DFT results

InAl3As2SbP (Pm); DFT-LDA; hole mass (harmonic mean over directions): 0.179 m_e
K2GaScO4 (P2/m); DFT (r2SCAN) (remark: doubtful); hole mass (harmonic mean over directions): 1.101 m_e
LuScAu2O6 (P2/m); rMS-RPBEl (remark: doubtful); hole mass (harmonic mean over directions): 0.924 m_e
HfSnPtSe6 (Cm); TASK; hole mass (harmonic mean over directions): 0.611 m_e
KGaPH (P3m1); DFT (r2SCAN) (remark: doubtful: two programs disagree under PBEsol); hole mass (harmonic mean over directions): 0.329 m_e
SrSbPO6 (P312); optPBE-vdW (remark: doubtful); hole mass (harmonic mean over directions): 4.866 m_e
Ba2Cu2HfSe5 (C2/m); HISS; hole mass (harmonic mean over directions): 0.430 m_e
Sr4B2O6BrCl (P3m1); r²SCAN+D3(BJ)-ATM; hole mass (harmonic mean over directions): 1.464 m_e
AgTlGeCl6 (P312); BLYP; hole mass (harmonic mean over directions): 1.846 m_e
CsRb3TeHI (Imm2); PBEsol+D3(BJ); hole mass (harmonic mean over directions): 1.134 m_e; energy of mixing from Cs4TeHI and Rb4TeHI in the I4mm structure: 18.20 meV/atom
Cu4Zn2Ge2Se5S3 (P1); AM05 (remark: doubtful: the gap is so narrow that the bands may be inverted); hole mass (harmonic mean over directions): 0.168 m_e
Ca2Sc3GaTe8 (Pm); DFT-LDA; hole mass (harmonic mean over directions): 0.492 m_e
Zn2GaBiO6 (R3); DFT-LDA (remark: doubtful); hole mass (harmonic mean over directions): 2.317 m_e
CsLaTe2 (R3m); rVV10; hole mass (harmonic mean over directions): 0.576 m_e
Cd2GeSiAs4 (I-4); r²SCAN+SOC; hole mass (harmonic mean over directions): 0.096 m_e
Sc2AlN3 (Cmcm); DFT (r2SCAN); hole mass (harmonic mean over directions): 0.400 m_e
SrCu2SiS3Se (P1); DFT (r2SCAN); hole mass (harmonic mean over directions): 0.909 m_e; shear modulus (Hill average): 20.28 GPa; Young's modulus (Hill average): 52.85 GPa; Poisson's ratio (Hill average): 0.303; longitudinal speed of sound in a polycrystal: 4.200 km/s
Na2RuZnC6N6 (Fm-3m); DFT (PBEsol); hole mass (harmonic mean over directions): 1.729 m_e
CsRbI2 (P4/mmm); DFT-LDA (remark: doubtful); hole mass (harmonic mean over directions): 0.746 m_e
Mg2CdZnTe4 (I-42m); PBEsol+D3(BJ)+U; hole mass (harmonic mean over directions): 0.288 m_e
Ca4AsSbO (I4mm); vdW-DF; hole mass (harmonic mean over directions): 0.317 m_e
Hf2SnS2Se4 (P3m1); optB88-vdW; hole mass (harmonic mean over directions): 0.287 m_e
Mg2Ga2O5 (R3m); DFT-LDA (remark: doubtful); hole mass (harmonic mean over directions): 3.055 m_e
Al4GeHfO10 (Amm2); r²SCAN+D3(BJ); hole mass (harmonic mean over directions): 1.312 m_e